| compound | symmetry | system | method | remark | result |
|---|---|---|---|---|---|
| Hf2TiN2 | C2/m | - | PBEsol | - | electronic DOS in a window of about ±0.4 eV centered on the Fermi energy 0.453 states/eV per atom |
| Y7Pd2Se2 | Imm2 | - | MS-PBEl | doubtful: it includes the strain energy of another functional's geometry | formation energy per atom -1.01 eV atom⁻¹ |
| Rh3Ni | I4/mmm | (100) surface, 3.7 Å film | optPBE-vdW | - | workfunction 5.34 eV |
| Ca3Ag2F8 | P2/m | - | LDA | doubtful: it includes the strain energy of another functional's geometry | formation energy per atom -3.04 eV atom⁻¹ |
| (110)-oriented Sr3Ca4Zn surface | P4/mmm | thickness t = 8.2 Å | r2SCAN | - | electronic DOS in a window of about ±0.2 eV centered on the Fermi energy 1.195 states/eV per atom |
| KIBr2 | R-3m | neutral potassium monovacancy, periodic cell with 28 atoms | r²SCAN+D3(BJ) | doubtful: the moment doesn't fit the electron count, so bands are partly filled on this k-mesh | net μ_spin per cell 0.782 Bohr magnetons; maximum local spin moment 0.055 Bohr magnetons |
| CaPt3B | P-6m2 | - | r2SCAN | - | lattice parameter a 5.455 Å; unit-cell edge length c 3.005 Å |
| (100)-oriented SrMgZnGe2 surface | I-4m2 | thickness t = 4.4 Å | AM05 | doubtful: it includes the strain energy of another functional's geometry | surface energy σ 0.92 J/m^2 |